DFT results

We ran HSE06 on interstitial-type O defect near the boundary of non-crystalline Al2O3 on non-crystalline SiO2 (layer: amorphous Al2O3, distance from interface 1: 2.7 Å, bonded atoms: 1 Al + 1 Si (charge 0), 3 Al (charge -2)) (remark: one site in one model; includes a wider rearrangement of the stack; the defect moves or rebonds away from this site; not converged with the cell's size; this method missed its lab check) and found that its (0/-2) charge transition level above the a-Al2O3 VBM is 1.25 eV, its separation between the amorphous Al2O3 conduction-band edge and the 0/-2 trap level, EC − Et is 4.19 eV, its (0/-2) charge transition level above the a-SiO2 VBM is 1.77 eV and its separation between the amorphous SiO2 conduction-band edge and the 0/-2 trap level, EC − Et is 5.70 eV.